Simulation summary

aqueous half-reaction [RuOF5]⁻ + 2 H⁺ + 2 e⁻ ⇌ [RuF5(H2O)]⁻; r2SCAN-D4/SMD//B3LYP-D4 with 12 explicit outer waters (remark: the method's mean absolute error on like measurements is 0.30 V; a closed shell was kept, though an open one is lower); standard reduction potential vs SHE: 1.60 V
pristine RuAl (110) facet, Cl atom (bonded to W; one of 3 alike) of intact adsorbed WCl6, areal coverage of 1.00 per square nanometer; RPBE ΔSCF on r2SCAN+rVV10 geometries (remark: its lab check passed, but had no case like this; at best metastable, as a reacted form is lower; a charge-transfer final state, so the main line may lie higher); core-level Cl 2p3/2 binding energy (from the Fermi level, calibrated to one measured line): 198.04 eV